Calculated properties

Formula; System; Functional; Remark; Result
(benzene)(1,3-cyclohexadiene)ruthenium adsorbed on hydroxylated monoclinic ZrO2(-111), with 4.5 bridging OH per nm²; coverage 0.75 × 10¹⁴ cm⁻², molecular state; ωB97M-V//r²SCAN+rVV10; not checked against measurements; E_ad (negative values indicate attraction to the surface) -1.06 eV
gaseous As(OH)⁺; doublet, cation of: hydroxoarsenic; ωB97X-D3(BJ); -; "harmonic frequency ω_1 (of 3 modes, lowest first) 808 1/cm; harmonic frequency ω_2 (of 3 modes, lowest first) 901 1/cm; harmonic frequency ω_3 (of 3 modes, lowest first) 3702 1/cm"
polar Pca2₁ phase of Hf0.5Zr0.5O2 with 12.5 cat.% Gd and compensating vacancies on 3.12% of O sites; (111) thin film under -2% epitaxial strain, equal biaxial, one Hf14Zr14Gd4O62 SQS supercell, single-domain, Cartesian 1 along the longest lattice vector of the polar cell, 3 along +P with fluorite as the zero of polarization; LDA; not checked against measurements; piezoelectric modulus d33,f of a laterally clamped film along the surface normal -2.30 pm/V
reaction Rh(C2H4)2(Cp)* → Rh(cyclo[CCHCHCHCH])(C2H4)2* + H* on Rh(111) precovered with 1.3 (Cp) per nm²; slab cell with a surface area of 1.57 nm²; r²SCAN+rVV10//rev-vdW-DF2; "the same calculation in rev-vdW-DF2 missed its lab check on clean surfaces' barriers; any barrier to entering the layer is left out; the slab's lower magnetic state isn't used"; E_a,app (from the gas-phase reactant) -0.93 eV
O vacancy close to the interface of a HfO2/SiO2 gate stack on Si0.75Ge0.25(001) biaxially strained to match Si; 0.1 Å into the amorphous SiO2 from interface 1, the upper (001) face of Si0.75Ge0.25 against SiO2, at a site bonded to 2 Si; HSE06; "one site in one model; one charge is only metastable; this method missed its lab check; includes rebonding"; ΔQ between the relaxed geometries of charge states 0 and -2 10.4 amu^½ Å
a-WN; without spin polarization; r2SCAN; a learned potential made the glass; "average Bader charge on N atoms -1.47 e; average Bader charge on W atoms 1.47 e"
wurtzite-type AlN with neodymium substituted on 25% of the cation sites; zero external stress, random alloy modelled by one Al36Nd12N48 SQS, no domain walls; LDA; not checked against measurements; "C11 258 GPa; C12 125 GPa; C13 111 GPa; C33 270 GPa; C44 69 GPa"
SiHF3 on Co/Si-terminated CoSi(100); -; detailed balance with unit sticking on RPBE//rev-vdW-DF2; the same calculation in rev-vdW-DF2 missed its lab check on binding energies; "base-10 logarithm of the desorption rate constant in s⁻¹ at 200 °C 10.2; base-10 logarithm of the desorption rate constant in s⁻¹ at 300 °C 11.2; base-10 logarithm of the desorption rate constant in s⁻¹ at 400 °C 11.9"